FeNi12Ge3 in Im-3m was studied in r2SCAN, where its ρ equals 9.24 g/cm3, its E<sub>compound</sub> − E<sub>competing</sub> phases equals 22 meV/atom, its atomisation energy per atom equals 4.70 eV per atom and its electronic DOS g(E<sub>F</sub>) equals 0.68 per eV per atom.
Within r2SCAN, tetragonal Ni<sub>5</sub>Be<sub>3</sub> in P4/mmm is found to have a ρ of 7.32 g/cm3, an E<sub>compound</sub> − E<sub>competing</sub> phases of 20 meV/atom, an atomisation energy per atom of 4.66 eV per atom and an electronic DOS g(E<sub>F</sub>) of 0.46 per eV per atom.
hexagonal Pd<sub>2</sub>SnTe in P-6m2 was studied in r2SCAN+rVV10, where its ρ equals 9.24 g/cm3, its E<sub>compound</sub> − E<sub>competing</sub> phases equals 14 meV/atom, its atomisation energy per atom equals 4.18 eV per atom and its electronic DOS g(E<sub>F</sub>) equals 0.33 per eV per atom.
monoclinic La<sub>4</sub>Pd<sub>20</sub>Sn<sub>12</sub>H in Pm (nonmagnetic calculation) was studied in r2SCAN, where its ρ equals 9.03 g/cm3, its atomisation energy per atom equals 4.38 eV per atom and its electronic DOS g(E<sub>F</sub>) equals 0.427 per eV per atom.
Ba2PdGa in R3m was studied in r2SCAN+rVV10, where its ρ equals 4.92 g/cm3, its E<sub>compound</sub> − E<sub>competing</sub> phases equals 7 meV/atom, its atomisation energy per atom equals 3.52 eV per atom and its electronic DOS g(E<sub>F</sub>) equals 0.73 per eV per atom.
TaNbSe in P4/nmm was studied in r2SCAN+D4, where its ρ equals 10.27 g/cm3, its E<sub>compound</sub> − E<sub>competing</sub> phases equals -9 meV/atom and its electronic DOS g(E<sub>F</sub>) equals 0.59 per eV per atom.
hexagonal EuYIn in P6<sub>3</sub>/mmc was studied in r2SCAN, where its ρ equals 6.53 g/cm3, its E<sub>compound</sub> − E<sub>competing</sub> phases equals 9 meV/atom, its atomisation energy per atom equals 3.38 eV per atom and its electronic DOS g(E<sub>F</sub>) equals 0.47 per eV per atom.
Hf8Ti15TaO48 in Cm was studied in r2SCAN, where its ρ equals 6.19 g/cm3, its E<sub>compound</sub> − E<sub>competing</sub> phases equals 44 meV/atom and its atomisation energy per atom equals 7.12 eV per atom.
Within r2SCAN+rVV10, monoclinic Tl<sub>3</sub>Ca<sub>4</sub>O<sub>9</sub> in C2/m is found to have a ρ of 6.91 g/cm3, an E<sub>compound</sub> − E<sub>competing</sub> phases of 51 meV/atom, an atomisation energy per atom of 4.61 eV per atom and an electronic DOS g(E<sub>F</sub>) of 0.26 per eV per atom.
beta-magnesium molybdate was studied in r2SCAN, where its ρ equals 3.81 g/cm3, its E<sub>compound</sub> − E<sub>competing</sub> phases equals -46 meV/atom and its atomisation energy per atom equals 5.61 eV per atom.
triclinic magnesium disulfate in P-1 was studied in r2SCAN+rVV10, where its ρ equals 2.55 g/cm3, its E<sub>compound</sub> − E<sub>competing</sub> phases equals -62 meV/atom and its atomisation energy per atom equals 4.62 eV per atom.
Within r2SCAN+rVV10, monoclinic VIn<sub>15</sub>Sb<sub>8</sub>P<sub>8</sub> in C2 is found to have a ρ of 5.30 g/cm3, an E<sub>compound</sub> − E<sub>competing</sub> phases of 80 meV/atom and an atomisation energy per atom of 3.21 eV per atom.
monoclinic CsAg<sub>2</sub>BiS<sub>3</sub> in P2<sub>1</sub>/c was studied in r2SCAN+rVV10, where its ρ equals 5.92 g/cm3, its E<sub>compound</sub> − E<sub>competing</sub> phases equals -1 meV/atom and its atomisation energy per atom equals 3.29 eV per atom.
Within r2SCAN, rhombohedral ordered In<sub>1.5</sub>Ga<sub>0.5</sub>O<sub>3</sub> in R-3 (nonmagnetic calculation) is found to have a ρ of 6.94 g/cm3 and an atomisation energy per atom of 4.60 eV per atom.
Co3Ga2Ge in Cmmm was studied in r2SCAN, where its ρ equals 9.20 g/cm3, its E<sub>compound</sub> − E<sub>competing</sub> phases equals 56 meV/atom, its atomisation energy per atom equals 4.06 eV per atom and its electronic DOS g(E<sub>F</sub>) equals 0.34 per eV per atom.
SbAsTe3 in C2/m was studied in r2SCAN+rVV10, where its ρ equals 6.19 g/cm3, its E<sub>compound</sub> − E<sub>competing</sub> phases equals 0 meV/atom and its atomisation energy per atom equals 2.74 eV per atom.